First-principles data

At the a mean-field microkinetic model on r2SCAN+rVV10//rev-vdW-DF2 (worse than guessing on published processes) level, thermal ALD of Ru on Ru(0001) from RuH2(PF3)4, then H2 (doses: 10 Pa for 2 s then 100 Pa for 10 s, with 5 s purges) (remark: this model missed its lab check; unlimited, CVD-like growth from an endless supply of gas; the precursor alone deposits more if its residues can form a compound) shows a net Ru atom uptake per ALD cycle at 400 °C of 0.38 atoms/nm².